We ran r²SCAN on Y3Pd4 (R-3) and found that its D$_{calc}$ is 7.97 g/cm3, its E$_{hull}$ (compound itself excluded from the hull) is -8 meV/atom, its cohesive energy per atom is 5.05 eV per atom and its density of states at the Fermi energy is 0.39 per eV per atom. When Ta5W5Mo2 (P4/mmm) is calculated with r²SCAN, the D$_{calc}$ is 16.83 g/cm3, the E$_{hull}$ (compound itself excluded from the hull) is -2 meV/atom, the cohesive energy per atom is 7.72 eV per atom and the density of states at the Fermi energy is 0.46 per eV per atom. We ran r2SCAN+rVV10 on La5SbTe3I (I4mm) and found that its D$_{calc}$ is 6.50 g/cm3, its E$_{hull}$ (compound itself excluded from the hull) is 31 meV/atom, its cohesive energy per atom is 4.95 eV per atom and its density of states at the Fermi energy is 0.64 per eV per atom. We ran r2SCAN+U on Cu2GaO5B (P21/c) and found that its D$_{calc}$ is 5.55 g/cm3 and its E$_{hull}$ (compound itself excluded from the hull) is 11 meV/atom. When Ag$_4$KNa$_8$ (No. 139) is calculated with r²SCAN, the D$_{calc}$ is 3.06 g/cm3, the E$_{hull}$ (compound itself excluded from the hull) is 57 meV/atom, the cohesive energy per atom is 1.59 eV per atom and the density of states at the Fermi energy is 0.32 per eV per atom. When beta-NaFeO2-type CdGeN$_2$ is calculated with r²SCAN, the D$_{calc}$ is 6.74 g/cm3, the E$_{hull}$ (compound itself excluded from the hull) is -7 meV/atom and the cohesive energy per atom is 3.74 eV per atom. When Ba$_2$O$_6$ThZr (No. 12) is calculated with r²SCAN, the D$_{calc}$ is 6.97 g/cm3, the E$_{hull}$ (compound itself excluded from the hull) is 35 meV/atom and the cohesive energy per atom is 6.86 eV per atom. When N$_4$Zr$_3$ (No. 63) is calculated with r²SCAN, the D$_{calc}$ is 6.38 g/cm3 and the cohesive energy per atom is 6.95 eV per atom. In the lab, N4Zr3 (cubic (c-N4Zr3), I-43d) shows a density of 7.15 g/cm³. We ran r²SCAN on CoIr$_2$ (No. 71) and found that its D$_{calc}$ is 18.64 g/cm3, its E$_{hull}$ (compound itself excluded from the hull) is 47 meV/atom, its cohesive energy per atom is 6.28 eV per atom and its density of states at the Fermi energy is 1.11 per eV per atom. When Y2SbSe (Pmmn) is calculated with r²SCAN, the D$_{calc}$ is 5.83 g/cm3, the E$_{hull}$ (compound itself excluded from the hull) is 9 meV/atom, the cohesive energy per atom is 5.04 eV per atom and the density of states at the Fermi energy is 0.35 per eV per atom. When Al$_5$Ce$_2$Pt$_3$ (No. 36) (ISPIN = 1) is calculated with r²SCAN, the D$_{calc}$ is 8.99 g/cm3, the cohesive energy per atom is 5.31 eV per atom and the density of states at the Fermi energy is 0.706 per eV per atom. We ran r2SCAN+rVV10 on MnSn$_4$ (No. 139) and found that its D$_{calc}$ is 7.02 g/cm3. When YNiSi (P4/nmm) is calculated with r²SCAN, the D$_{calc}$ is 5.50 g/cm3, the E$_{hull}$ (compound itself excluded from the hull) is 33 meV/atom, the cohesive energy per atom is 5.29 eV per atom and the density of states at the Fermi energy is 0.86 per eV per atom. When Ir$_3$La$_6$Sn (No. 140) is calculated with r²SCAN, the D$_{calc}$ is 9.02 g/cm3, the E$_{hull}$ (compound itself excluded from the hull) is 39 meV/atom, the cohesive energy per atom is 5.58 eV per atom and the density of states at the Fermi energy is 0.90 per eV per atom. We ran r2SCAN+rVV10 on Ga$_4$Se$_7$Sr (No. 7) and found that its D$_{calc}$ is 4.84 g/cm3, its E$_{hull}$ (compound itself excluded from the hull) is 30 meV/atom and its cohesive energy per atom is 3.71 eV per atom. We ran r²SCAN on BaMnS$_2$ (No. 62) and found that its D$_{calc}$ is 4.19 g/cm3, its E$_{hull}$ (compound itself excluded from the hull) is -11 meV/atom and its cohesive energy per atom is 4.61 eV per atom. Measurements on it find a density of 4.19 g/cm³ (SrZnO2 type, X-ray diffraction). We ran r²SCAN on NbO$_6$Sr$_2$Tm (No. 44) and found that its D$_{calc}$ is 6.22 g/cm3 and its E$_{hull}$ (compound itself excluded from the hull) is 53 meV/atom. When CHfNb$_2$ (No. 65) is calculated with r²SCAN, the D$_{calc}$ is 9.71 g/cm3, the E$_{hull}$ (compound itself excluded from the hull) is 103 meV/atom, the cohesive energy per atom is 7.16 eV per atom and the density of states at the Fermi energy is 0.49 per eV per atom. We ran r²SCAN on KBa4Bi3O (I4/mcm) and found that its D$_{calc}$ is 5.91 g/cm3, its E$_{hull}$ (compound itself excluded from the hull) is -36 meV/atom and its cohesive energy per atom is 3.55 eV per atom. When chalcopyrite-type BeP$_2$Si is calculated with r²SCAN, the D$_{calc}$ is 2.46 g/cm3, the E$_{hull}$ (compound itself excluded from the hull) is -153 meV/atom and the cohesive energy per atom is 4.27 eV per atom. When InS$_3$Si (No. 162) is calculated with optB86b-vdW, the D$_{calc}$ is 3.63 g/cm3 and the E$_{hull}$ (compound itself excluded from the hull) is 2 meV/atom. We ran r²SCAN on O$_4$SbY (No. 2) and found that its D$_{calc}$ is 6.07 g/cm3, its E$_{hull}$ (compound itself excluded from the hull) is -62 meV/atom and its cohesive energy per atom is 5.60 eV per atom. We ran r²SCAN on Ba(BF4)F (P21/m) and found that its D$_{calc}$ is 4.23 g/cm3, its E$_{hull}$ (compound itself excluded from the hull) is -3 meV/atom and its cohesive energy per atom is 5.42 eV per atom. When Ga$_4$HgSb$_4$Te (No. 8) is calculated with r2SCAN+rVV10, the D$_{calc}$ is 6.13 g/cm3, the E$_{hull}$ (compound itself excluded from the hull) is 14 meV/atom and the cohesive energy per atom is 2.83 eV per atom. When AlCrHf (No. 38) is calculated with r²SCAN, the D$_{calc}$ is 8.41 g/cm3, the E$_{hull}$ (compound itself excluded from the hull) is 65 meV/atom, the cohesive energy per atom is 4.73 eV per atom and the density of states at the Fermi energy is 0.66 per eV per atom. When Bi$_3$Ca$_5$O (No. 69) is calculated with HSE06, the D$_{calc}$ is 5.43 g/cm3 and the E$_{hull}$ (compound itself excluded from the hull) is 13 meV/atom. We ran r²SCAN on As$_2$ClLa$_3$ (No. 71) and found that its D$_{calc}$ is 5.82 g/cm3, its E$_{hull}$ (compound itself excluded from the hull) is -7 meV/atom, its cohesive energy per atom is 5.07 eV per atom and its density of states at the Fermi energy is 0.45 per eV per atom. When NdScI3 (C2/m) is calculated with r2SCAN+rVV10, the D$_{calc}$ is 5.21 g/cm3 and the E$_{hull}$ (compound itself excluded from the hull) is 98 meV/atom. We ran rev-vdW-DF2 on orthorhombic CuS (Cmcm) and found that its D$_{calc}$ is 4.70 g/cm3, its E$_{hull}$ (compound itself excluded from the hull) is -28 meV/atom and its density of states at the Fermi energy is 0.30 per eV per atom. Experiment gives CuS (covellite, P63/mmc) a density of 4.7 g/cm³ (specific gravity). We ran r²SCAN on Lu$_2$Se$_4$Zn (No. 227) and found that its D$_{calc}$ is 6.76 g/cm3, its E$_{hull}$ (compound itself excluded from the hull) is 30 meV/atom and its cohesive energy per atom is 4.60 eV per atom. When rock-salt CdS (Fm-3m) is calculated with r²SCAN, the D$_{calc}$ is 5.92 g/cm3, the E$_{hull}$ (compound itself excluded from the hull) is 80 meV/atom and the cohesive energy per atom is 2.74 eV per atom. Measurements on CdS (P63mc) find a cohesive energy of 2.84 eV per atom (heats of formation). Measurements on CdS (hexagonal, P63mc) find a density of 4.83 g/cm³ (293 K). We ran r²SCAN on Cu$_6$Sn$_5$ (No. 15) and found that its D$_{calc}$ is 8.33 g/cm3, its E$_{hull}$ (compound itself excluded from the hull) is 19 meV/atom, its cohesive energy per atom is 3.59 eV per atom and its density of states at the Fermi energy is 0.30 per eV per atom. When Cu6Sn5 (NiAs type, P63/mmc) is measured, the density is 8.28 g/cm³.